r²SCAN+rVV10 with HSE06 band edges run on ordered Ga0.5Al0.5Sb (space group #115), Er on the Ga site (Er(Ga)), atomically ordered alloy finished: only stable charge = 0.00 e